a Si dangling bond (backed by three N) with Sb in place of the Si near the interface of SiO2 on Si3N4, 2.0 Å into the amorphous Si3N4 from interface 1 | r²SCAN (remark: one site in one model; shallow levels aren't counted; the defect moves or rebonds away from this site) | thermodynamically stable charge state with E_F at the valence band maximum of amorphous Si₃N₄ 0.00 e | q at E_F = E_CBM of amorphous Si₃N₄ -2 e